Calculated properties

[DFT-PBEsol] Cr-Ru-Fe-Ga compound CrRuFeGa [F-43m, cubic]: optical reflectance for 589 nm light = 65.99 %, refractive index at 589 nm = 4.686, refractive index at 193 nm = 1.032, extinction coefficient κ (λ = 193 nm) = 1.917